DFT results

At the r²SCAN level, Pa8TiS17 (C2/m) shows a worst-axis resistivity scaling figure of merit ρ0 × λ of 772 ×10⁻¹⁶ Ω m² and a transport spin polarization Pt of 100 %.